Relaxed structures from a DFT study of a Si vacancy near the interface of Al2O3 on Si(001)

They can include metastable forms and reference structures, such as a clean host or a free molecule. Learned potentials proposed many of the starting structures, and made any amorphous part.

A periodic cell (Al54H4O93Si103), relaxed in r2SCAN:
254
Lattice="10.8885 0 0 0 10.8885 0 0.0498 0.3116 31.9149" pbc="T T T"
O 9.738 1.692 0
O 1.441 4.265 0.081
O 4.019 7.115 0.14
Si 5.997 10.443 0.52
Si 8.364 2.592 0.573
Si 0.225 5.313 0.561
Si 5.09 5.942 0.562
Si 10.7 0.461 0.706
Si 7.739 8.785 0.687
Si 2.565 3.238 0.753
Si 3.024 8.262 0.768
Si 6.849 1.361 1.871
Si 9.556 4.18 1.905
Si 1.376 6.959 1.884
Si 6.788 6.997 1.875
Si 9.499 9.723 1.931
Si 1.443 1.568 1.981
Si 4.299 9.701 2.029
Si 4.091 4.405 2.065
Si 5.495 2.867 3.194
Si 8.197 5.611 3.185
Si 0.043 8.339 3.231
Si 2.84 0.177 3.276
Si 0.022 2.873 3.346
Si 8.193 0.162 3.386
Si 2.704 5.706 3.446
Si 5.518 8.294 3.411
Si 6.84 4.254 4.567
Si 9.556 6.967 4.587
Si 1.432 9.702 4.62
Si 9.574 1.532 4.703
Si 4.147 1.553 4.654
Si 1.384 4.211 4.74
Si 6.858 9.66 4.74
Si 4.084 7.085 4.812
Si 0.039 0.115 6.004
Si 5.509 0.209 6.044
Si 8.222 2.945 5.976
Si 0.043 5.649 6.007
Si 5.457 5.581 5.979
Si 8.211 8.276 6.021
Si 2.737 2.769 6.109
Si 2.786 8.551 6.198
Si 6.909 1.57 7.34
Si 4.12 4.211 7.346
Si 9.564 9.647 7.344
Si 9.564 4.282 7.351
Si 6.808 6.945 7.35
Si 1.412 7.024 7.372
Si 1.351 1.332 7.514
Si 4.145 10.047 7.669
Si 8.233 0.152 8.694
Si 10.889 2.847 8.717
Si 5.493 2.861 8.684
Si 2.773 5.601 8.68
Si 8.178 5.598 8.732
Si 0.02 8.333 8.725
Si 5.481 8.368 8.728
Si 4.158 1.21 9.682
Si 1.336 9.857 9.886
Si 1.425 4.191 10.008
Si 9.526 1.522 10.114
Si 6.816 4.233 10.066
Si 4.11 6.977 10.054
Si 9.568 6.951 10.054
Si 6.923 9.64 10.069
Si 2.777 2.642 11.17
Si 5.53 0.16 11.304
Si 2.712 8.418 11.282
Si 10.883 0.119 11.443
Si 8.14 2.875 11.446
Si 0.062 5.582 11.35
Si 5.491 5.608 11.424
Si 8.234 8.276 11.457
Si 4.127 4.064 12.563
Si 4.171 9.689 12.615
Si 1.412 1.487 12.734
Si 9.538 4.287 12.696
Si 1.381 6.98 12.693
Si 6.804 1.476 12.81
Si 6.881 6.939 12.843
Si 9.513 9.661 12.853
Si 2.802 5.475 13.883
Si 10.852 2.916 14.008
Si 2.853 10.981 14.023
Si 5.421 2.849 14.129
Si 5.497 8.405 14.066
Si 8.263 5.556 14.219
Si 10.884 8.26 14.15
Si 8.124 11.018 14.252
Si 4.133 6.909 15.185
Si 1.435 4.185 15.31
Si 1.452 9.656 15.344
Si 4.092 1.459 15.533
Si 9.499 1.635 15.484
Si 6.81 4.169 15.508
Si 9.59 6.928 15.669
Si 6.737 9.662 15.693
Si 0.462 0.586 16.389
Si 2.153 2.277 16.538
Si 5.67 5.881 16.613
Si 2.676 8.091 16.572
Si 0.512 5.782 16.731
Si 7.95 2.709 17.016
Si 7.954 8.085 17.008
Si 5.583 0.417 17.076
O 1.565 6.994 17.138
O 6.83 6.887 17.259
O 6.967 1.36 17.492
H 4.866 5.356 17.734
O 3.619 8.655 17.746
H 0.152 0.308 17.821
O 2.189 2.349 18.204
O 0.435 5.014 18.179
O 8.278 3.338 18.446
O 8.498 8.738 18.38
O 5.184 0.368 18.716
Al 1.069 3.613 19.227
Al 1.621 0.843 19.262
O 1.528 10.015 19.259
Al 7.025 0.877 19.391
Al 3.745 8.255 19.422
O 8.787 0.601 19.587
O 2.51 4.658 19.576
O 5.449 7.612 19.582
O 0.351 2.038 19.67
Al 1.172 6.037 19.727
O 5.429 4.691 19.81
O 7.932 5.608 19.844
Al 8.652 9.626 19.916
Al 6.269 6.15 20.018
O 2.261 7.463 19.978
Al 7.636 3.768 20.124
O 10.702 7.199 20.072
O 6.586 2.286 20.302
Al 0.875 8.772 20.336
O 6.91 10.158 20.302
Al 4.438 11.087 20.405
O 2.896 1.049 20.493
Al 9.837 1.59 20.616
Al 3.914 4.42 20.56
O 0.287 4.67 20.557
Al 9.133 6.626 20.688
O 4.287 9.388 20.678
O 10.186 9.623 20.784
Al 6.03 8.705 20.96
O 9.075 3.124 21.143
O 8.093 8.104 21.076
O 4.145 3.03 21.62
O 6.118 6.613 21.772
O 5.231 0.722 21.915
O 10.62 0.922 22.035
Al 2.824 1.899 22.049
O 6.938 4.05 22.045
O 3.418 5.491 21.991
Al 5.859 2.492 22.055
Al 10.448 4.432 22.129
O 1.393 9.2 22.098
O 9.095 5.686 22.219
O 1.537 3.109 22.37
Al 10.657 10.025 22.503
Al 4.664 6.461 22.741
O 6.226 9.131 22.729
O 7.374 1.662 22.897
Al 8.216 8.439 22.88
Al 6.675 10.924 22.906
Al 8.335 3.113 22.959
Al 2.187 4.639 22.968
O 0.731 5.599 23.045
Al 7.234 5.57 23.09
O 10.008 8.296 23.166
O 2.189 0.885 23.326
O 3.993 7.958 23.257
O 8.36 10.21 23.254
O 10.08 3.165 23.428
Al 2.436 8.761 23.403
Al 0.44 1.807 23.497
Al 10.914 6.983 23.941
O 5.304 2.725 23.968
O 5.498 5.565 23.978
O 7.666 7.144 23.953
O 10.77 10.806 24.238
O 7.966 4.344 24.302
Al 4.991 9.17 24.276
O 3.003 4.13 24.426
O 5.74 10.822 24.497
O 1.474 7.835 24.571
Al 4.765 4.202 24.706
O 3.207 9.747 24.726
Al 9.153 10.475 24.837
Al 2.152 0.44 25.084
Al 5.087 1.419 25.094
O 1.05 2.057 25.285
O 10.266 6.15 25.353
Al 8.881 5.057 25.591
Al 7.414 7.675 25.644
O 5.724 8.287 25.647
O 3.455 1.571 25.698
O 8.575 9.037 25.703
Al 2.328 3.155 25.851
O 8.564 0.599 26.189
Al 2.017 8.442 26.193
O 7.733 6.094 26.448
O 1.452 10.226 26.446
O 4.509 4.342 26.487
O 5.887 2.013 26.572
O 1.863 4.907 26.56
O 9.883 4.223 26.816
O 3.486 7.437 26.762
Al 0.293 5.744 26.915
Al 3.407 5.703 27.065
Al 7.37 1.371 27.186
O 0.813 7.521 27.179
Al 5.204 8.113 27.425
Al 8.242 9.755 27.363
O 2.747 2.887 27.739
Al 4.744 2.869 27.689
O 7.262 8.29 27.68
Al 0.428 10.865 27.757
Al 9.688 2.985 28.008
O 9.951 9.729 27.961
O 7.977 2.651 28.187
Al 7.629 6.59 28.176
O 7.069 10.89 28.229
O 10.637 1.529 28.346
O 5.671 6.546 28.281
O 4.701 9.429 28.39
O 9.45 6.891 28.538
Al 10.657 8.136 28.48
O 0.526 5.228 28.688
O 4.448 1.358 28.791
O 3.332 5.279 28.848
Al 1.921 4.196 28.868
Al 2.718 1.545 28.964
O 5.617 3.783 28.97
O 1.81 10.945 28.957
Al 5.471 10.755 29.135
O 7.973 5.23 29.308
Al 5.012 5.405 29.437
Al 7.301 3.64 29.543
Al 9.829 5.42 29.635
O 9.916 3.52 29.7
O 1.667 2.704 29.912
O 0.576 8.587 29.885
Al 10.868 2.086 30.196
Al 1.396 9.948 30.399
O 5.711 10.916 30.86
O 0.389 0.443 31.051
O 5.5 5.563 31.068
O 7.542 3.17 31.171
O 10.302 6.029 31.188
H 8.209 8.71 31.22
H 3.461 2.964 31.59
O 2.58 9.618 31.561

A periodic cell (Al54H4O93Si103), relaxed in r2SCAN:
254
Lattice="10.8885 0 0 0 10.8885 0 0.0498 0.3116 31.9149" pbc="T T T"
O 9.741 1.689 0
O 1.425 4.237 0.098
O 4.018 7.102 0.144
Si 5.996 10.417 0.537
Si 8.364 2.584 0.579
Si 0.218 5.298 0.572
Si 5.09 5.929 0.565
Si 10.695 0.454 0.711
Si 7.733 8.76 0.702
Si 2.55 3.206 0.764
Si 3.026 8.257 0.764
Si 6.849 1.347 1.872
Si 9.551 4.166 1.926
Si 1.372 6.965 1.865
Si 6.786 6.973 1.896
Si 9.488 9.716 1.933
Si 1.429 1.548 2.008
Si 4.09 4.375 2.048
Si 4.307 9.658 2.064
Si 5.496 2.849 3.195
Si 8.186 5.588 3.214
Si 0.031 8.331 3.223
Si 2.847 0.157 3.285
Si 8.183 0.151 3.397
Si 0.01 2.861 3.376
Si 2.703 5.699 3.402
Si 5.528 8.243 3.46
Si 6.828 4.22 4.599
Si 9.548 6.966 4.593
Si 1.431 9.679 4.607
Si 4.149 1.546 4.658
Si 9.556 1.51 4.734
Si 1.396 4.25 4.709
Si 4.098 6.967 4.835
Si 6.852 9.655 4.769
Si 0.078 0.126 6
Si 8.175 2.907 6.018
Si 0.024 5.635 6.003
Si 8.228 8.281 6.043
Si 5.473 0.184 6.077
Si 2.775 2.866 6.055
Si 5.465 5.478 6.095
Si 2.762 8.436 6.128
Si 9.516 4.295 7.345
Si 9.641 9.634 7.344
Si 1.378 1.52 7.401
Si 6.88 1.511 7.42
Si 1.43 6.953 7.379
Si 6.804 6.952 7.374
Si 4.172 4.041 7.548
Si 4.065 9.884 7.569
Si 8.296 0.119 8.677
Si 10.853 2.902 8.671
Si 2.797 5.552 8.721
Si 8.179 5.622 8.731
Si 0.078 8.311 8.729
Si 5.457 8.361 8.729
Si 5.547 2.6 9.032
Si 2.683 0.443 9.054
Si 1.375 4.199 10.014
Si 6.887 9.713 10.027
Si 9.569 1.511 10.099
Si 6.877 4.217 10.091
Si 4.131 6.946 10.084
Si 9.563 6.99 10.053
Si 1.361 9.701 10.121
Si 5.576 0.484 11.081
Si 2.682 2.549 11.093
Si 0.056 5.626 11.373
Si 5.507 5.567 11.432
Si 2.78 8.347 11.411
Si 8.193 8.32 11.445
Si 8.23 2.898 11.467
Si 10.857 10.995 11.505
Si 4.104 3.989 12.496
Si 4.225 9.889 12.472
Si 9.561 4.334 12.731
Si 1.375 1.504 12.762
Si 6.851 1.511 12.791
Si 1.407 6.948 12.757
Si 6.868 6.959 12.828
Si 9.488 9.652 12.877
Si 2.829 5.429 13.879
Si 10.856 2.956 14.041
Si 5.511 8.519 13.972
Si 2.865 11.011 13.996
Si 5.428 2.855 14.104
Si 8.248 5.589 14.231
Si 10.887 8.26 14.165
Si 8.129 0.145 14.26
Si 4.148 6.982 15.088
Si 1.469 4.185 15.335
Si 1.464 9.678 15.32
Si 4.102 1.47 15.525
Si 9.497 1.66 15.493
Si 6.782 4.197 15.505
Si 9.595 6.938 15.682
Si 6.738 9.684 15.68
Si 0.468 0.598 16.381
Si 2.168 2.276 16.549
Si 2.69 8.108 16.538
Si 5.653 5.949 16.568
Si 0.53 5.794 16.727
Si 7.936 2.731 17.015
Si 7.958 8.103 17.002
Si 5.584 0.429 17.073
O 1.586 7.008 17.105
O 6.827 6.912 17.248
O 6.962 1.377 17.491
H 4.782 5.472 17.667
O 3.638 8.649 17.719
H 0.163 0.288 17.808
O 2.206 2.348 18.214
O 0.455 5.033 18.178
O 8.276 3.355 18.443
O 8.492 8.762 18.373
O 5.187 0.372 18.714
Al 1.075 3.62 19.228
Al 1.628 0.849 19.264
O 1.542 10.02 19.253
Al 7.026 0.885 19.39
Al 3.752 8.263 19.402
O 8.788 0.61 19.584
O 2.514 4.661 19.581
O 5.459 7.624 19.572
O 0.352 2.043 19.66
Al 1.179 6.043 19.73
O 5.431 4.704 19.783
O 7.938 5.617 19.843
Al 8.655 9.635 19.916
Al 6.274 6.16 20.007
O 2.269 7.47 19.962
Al 7.64 3.777 20.123
O 10.71 7.206 20.074
O 6.588 2.295 20.299
Al 0.884 8.779 20.331
O 6.914 10.167 20.306
Al 4.44 0.203 20.405
O 2.898 1.053 20.499
Al 9.841 1.596 20.612
Al 3.926 4.427 20.554
O 0.285 4.676 20.552
Al 9.141 6.63 20.689
O 4.288 9.392 20.668
O 10.194 9.633 20.776
Al 6.031 8.711 20.956
O 9.079 3.129 21.141
O 8.102 8.111 21.073
O 4.152 3.038 21.617
O 6.122 6.62 21.763
O 5.234 0.728 21.914
O 10.627 0.928 22.03
Al 2.827 1.91 22.05
O 6.941 4.057 22.04
O 3.427 5.497 21.986
Al 5.864 2.497 22.053
Al 10.46 4.434 22.13
O 1.399 9.205 22.095
O 9.102 5.689 22.22
O 1.541 3.122 22.364
Al 10.662 10.031 22.499
Al 4.671 6.468 22.736
O 6.228 9.136 22.725
O 7.38 1.667 22.891
Al 8.222 8.444 22.878
Al 6.68 10.929 22.9
Al 8.34 3.118 22.954
Al 2.196 4.647 22.966
O 0.74 5.608 23.04
Al 7.24 5.575 23.086
O 10.014 8.302 23.163
O 2.189 0.896 23.325
O 3.998 7.962 23.256
O 8.363 10.214 23.252
O 10.085 3.167 23.428
Al 2.442 8.767 23.402
Al 0.441 1.804 23.502
Al 10.92 6.989 23.939
O 5.312 2.731 23.966
O 5.505 5.57 23.973
O 7.671 7.149 23.95
O 10.767 10.818 24.235
O 7.971 4.348 24.298
Al 4.997 9.176 24.273
O 3.009 4.136 24.426
O 5.75 10.827 24.494
O 1.478 7.843 24.571
Al 4.773 4.208 24.704
O 3.217 9.759 24.715
Al 9.153 10.479 24.837
Al 2.165 0.445 25.083
Al 5.099 1.424 25.093
O 1.058 2.06 25.289
O 10.275 6.149 25.351
Al 8.888 5.057 25.589
Al 7.42 7.678 25.643
O 5.729 8.29 25.644
O 3.466 1.575 25.693
O 8.584 9.038 25.702
Al 2.338 3.157 25.851
O 8.563 0.596 26.194
Al 2.017 8.441 26.197
O 7.742 6.097 26.445
O 1.46 10.227 26.444
O 4.518 4.345 26.485
O 5.894 2.012 26.575
O 1.87 4.905 26.569
O 9.887 4.223 26.816
O 3.489 7.44 26.759
Al 0.298 5.744 26.916
Al 3.418 5.706 27.066
Al 7.373 1.369 27.196
O 0.815 7.52 27.181
Al 5.211 8.117 27.422
Al 8.25 9.757 27.364
O 2.763 2.886 27.738
Al 4.751 2.869 27.692
O 7.267 8.291 27.675
Al 0.436 10.866 27.758
Al 9.692 2.985 28.01
O 9.959 9.729 27.962
O 7.981 2.651 28.191
Al 7.635 6.591 28.174
O 7.076 10.887 28.241
O 10.64 1.528 28.346
O 5.674 6.546 28.274
O 4.706 9.429 28.389
O 9.452 6.896 28.546
Al 10.663 8.137 28.487
O 0.527 5.231 28.688
O 4.458 1.358 28.8
O 3.338 5.281 28.847
Al 1.925 4.199 28.856
Al 2.727 1.548 28.968
O 5.622 3.785 28.971
O 1.818 10.948 28.958
Al 5.475 10.75 29.148
O 7.977 5.23 29.305
Al 5.018 5.408 29.435
Al 7.305 3.641 29.548
Al 9.831 5.419 29.639
O 9.92 3.52 29.7
O 1.669 2.708 29.902
O 0.589 8.591 29.888
Al 10.873 2.088 30.2
Al 1.411 9.952 30.404
O 5.699 10.89 30.878
O 0.401 0.444 31.058
O 5.512 5.567 31.064
O 7.547 3.173 31.176
O 10.3 6.016 31.196
H 8.2 8.68 31.235
H 3.425 2.905 31.599
O 2.605 9.627 31.557

A periodic cell (Al54H4O93Si103, charge +1, net moment 1 μB), relaxed in r2SCAN:
254
Lattice="10.8885 0 0 0 10.8885 0 0.0498 0.3116 31.9149" pbc="T T T"
O 1.45 4.287 0.072
O 4.032 7.139 0.124
Si 0.231 5.333 0.539
Si 5.099 5.962 0.539
Si 6.015 10.457 0.503
Si 8.375 2.61 0.552
Si 10.703 0.476 0.685
Si 2.573 3.251 0.724
Si 3.039 8.296 0.732
Si 7.751 8.796 0.67
Si 1.38 7.001 1.833
Si 6.873 1.376 1.857
Si 9.56 4.201 1.885
Si 6.798 7.012 1.86
Si 9.501 9.741 1.917
Si 1.448 1.586 1.956
Si 4.102 4.418 2.031
Si 4.315 9.719 2.01
Si 2.848 0.196 3.243
Si 5.521 2.889 3.158
Si 8.206 5.628 3.175
Si 0.043 8.354 3.204
Si 0.024 2.891 3.319
Si 8.203 0.175 3.382
Si 2.716 5.753 3.374
Si 5.536 8.316 3.394
Si 4.17 1.575 4.597
Si 6.854 4.265 4.553
Si 9.555 6.995 4.576
Si 1.442 9.713 4.578
Si 9.586 1.555 4.695
Si 1.371 4.297 4.65
Si 6.864 9.679 4.74
Si 4.1 7.084 4.769
Si 0.079 0.124 5.989
Si 5.482 0.221 6.031
Si 2.803 2.923 5.961
Si 8.211 2.939 5.978
Si 5.484 5.61 5.962
Si 0.032 5.663 5.992
Si 8.236 8.312 6.029
Si 2.762 8.51 6.138
Si 1.35 1.622 7.253
Si 6.887 1.561 7.341
Si 4.144 4.261 7.334
Si 9.556 4.291 7.337
Si 6.824 6.964 7.346
Si 1.411 7.011 7.363
Si 9.6 9.678 7.362
Si 4.098 9.961 7.574
Si 8.223 0.15 8.693
Si 5.45 2.844 8.672
Si 0.017 2.869 8.727
Si 2.771 5.604 8.684
Si 8.165 5.586 8.741
Si 0.029 8.314 8.727
Si 5.456 8.357 8.732
Si 4.052 1.27 9.735
Si 1.414 4.22 10.029
Si 9.551 1.489 10.1
Si 6.806 4.192 10.065
Si 4.123 6.939 10.075
Si 9.549 6.95 10.062
Si 1.322 9.615 10.146
Si 6.893 9.645 10.061
Si 2.733 2.679 11.231
Si 5.463 0.134 11.293
Si 8.144 2.834 11.438
Si 0.032 5.579 11.373
Si 5.502 5.573 11.437
Si 2.742 8.269 11.431
Si 8.208 8.279 11.458
Si 10.883 10.999 11.489
Si 4.125 4.061 12.599
Si 9.517 4.259 12.704
Si 4.167 9.66 12.661
Si 6.775 1.447 12.797
Si 1.399 1.478 12.778
Si 1.356 6.895 12.785
Si 6.878 6.923 12.853
Si 9.495 9.64 12.872
Si 10.83 2.901 14.035
Si 2.793 5.424 13.953
Si 5.412 2.82 14.142
Si 5.503 8.382 14.097
Si 2.837 10.956 14.053
Si 8.251 5.534 14.23
Si 10.862 8.237 14.18
Si 8.096 10.996 14.26
Si 4.121 6.896 15.209
Si 1.417 4.144 15.355
Si 1.425 9.639 15.367
Si 9.472 1.617 15.492
Si 6.794 4.152 15.516
Si 4.076 1.436 15.552
Si 9.574 6.902 15.69
Si 6.73 9.644 15.72
Si 0.421 0.558 16.417
Si 2.131 2.237 16.57
Si 5.656 5.863 16.631
Si 2.66 8.081 16.592
Si 0.499 5.763 16.756
Si 7.931 2.695 17.029
Si 7.947 8.063 17.03
Si 5.57 0.402 17.099
O 1.551 6.979 17.144
O 6.822 6.864 17.266
O 6.952 1.347 17.5
H 4.854 5.328 17.747
H 0.09 0.262 17.837
O 3.613 8.648 17.752
O 2.2 2.319 18.227
O 0.424 4.996 18.198
O 8.266 3.336 18.447
O 8.498 8.721 18.39
O 5.169 0.354 18.728
Al 1.071 3.602 19.25
Al 1.622 0.83 19.297
O 1.527 10.005 19.252
Al 7.021 0.868 19.41
Al 3.749 8.247 19.431
O 8.783 0.595 19.592
O 2.516 4.649 19.57
O 5.455 7.61 19.572
O 0.344 2.028 19.667
Al 1.178 6.028 19.748
O 5.435 4.687 19.81
O 7.934 5.608 19.845
Al 8.65 9.619 19.927
Al 6.271 6.15 20.019
O 2.264 7.455 19.979
Al 7.627 3.769 20.134
O 10.706 7.188 20.079
O 6.581 2.282 20.307
Al 0.876 8.765 20.339
O 6.905 10.147 20.302
Al 4.436 11.071 20.426
O 2.895 1.031 20.519
Al 9.832 1.588 20.622
Al 3.919 4.415 20.562
O 0.305 4.657 20.578
Al 9.132 6.625 20.694
O 4.288 9.373 20.692
O 10.19 9.619 20.782
Al 6.033 8.689 20.972
O 9.071 3.122 21.143
O 8.096 8.103 21.081
O 4.149 3.025 21.619
O 6.113 6.625 21.767
O 5.233 0.717 21.925
O 10.628 0.92 22.032
O 6.937 4.052 22.046
O 3.419 5.487 21.988
Al 2.836 1.894 22.068
Al 5.86 2.49 22.062
Al 10.448 4.434 22.143
O 1.397 9.199 22.095
O 9.095 5.683 22.222
O 1.547 3.1 22.385
Al 10.661 10.024 22.503
Al 4.661 6.462 22.74
O 6.233 9.13 22.736
O 7.375 1.663 22.9
Al 8.22 8.441 22.886
Al 6.679 10.923 22.915
Al 8.336 3.113 22.962
Al 2.189 4.638 22.972
O 0.733 5.598 23.051
Al 7.236 5.57 23.094
O 10.012 8.298 23.164
O 2.197 0.871 23.333
O 3.996 7.96 23.258
O 8.366 10.213 23.253
O 10.081 3.16 23.429
Al 2.441 8.767 23.404
Al 0.443 1.8 23.501
Al 10.921 6.989 23.942
O 5.303 2.726 23.965
O 5.502 5.567 23.972
O 7.672 7.143 23.954
O 10.771 10.812 24.235
O 7.969 4.345 24.303
Al 4.996 9.169 24.281
O 3.008 4.138 24.432
O 5.745 10.822 24.503
O 1.479 7.839 24.569
Al 4.771 4.205 24.706
O 3.214 9.741 24.738
Al 9.157 10.48 24.835
Al 2.162 0.442 25.089
Al 5.092 1.421 25.093
O 1.055 2.057 25.288
O 10.27 6.16 25.354
Al 8.886 5.065 25.589
Al 7.42 7.679 25.643
O 5.731 8.288 25.649
O 3.462 1.574 25.699
O 8.581 9.042 25.703
Al 2.332 3.157 25.848
O 8.577 0.605 26.188
Al 2.028 8.451 26.187
O 7.738 6.1 26.447
O 1.453 10.232 26.44
O 4.519 4.349 26.486
O 5.895 2.018 26.567
O 1.867 4.909 26.572
O 9.888 4.234 26.813
O 3.494 7.444 26.759
Al 0.298 5.758 26.913
Al 3.416 5.711 27.058
Al 7.378 1.376 27.179
O 0.823 7.532 27.18
Al 5.209 8.119 27.423
Al 8.251 9.759 27.363
O 2.756 2.891 27.73
Al 4.751 2.874 27.681
O 7.268 8.298 27.683
Al 0.426 10.878 27.738
Al 9.689 2.994 27.997
O 9.959 9.737 27.967
O 7.98 2.657 28.18
Al 7.634 6.599 28.172
O 7.076 10.897 28.225
O 10.642 1.541 28.335
O 5.678 6.552 28.275
O 4.704 9.431 28.393
O 9.456 6.902 28.534
Al 10.668 8.144 28.483
O 0.529 5.239 28.688
O 4.454 1.364 28.786
Al 1.926 4.206 28.84
O 3.338 5.287 28.842
O 1.808 10.956 28.943
Al 2.724 1.552 28.952
O 5.621 3.787 28.967
Al 5.477 10.763 29.122
O 7.977 5.238 29.304
Al 5.018 5.41 29.422
Al 7.306 3.647 29.53
Al 9.83 5.428 29.621
O 9.917 3.526 29.692
O 1.675 2.715 29.901
O 0.582 8.586 29.898
Al 10.879 2.096 30.169
Al 1.403 9.959 30.378
O 5.725 10.933 30.851
O 0.391 0.452 31.039
O 5.51 5.577 31.054
O 7.539 3.182 31.165
O 10.291 6.038 31.181
H 8.232 8.721 31.209
O 2.606 9.662 31.535
H 3.469 2.971 31.567
O 9.795 2.021 31.908
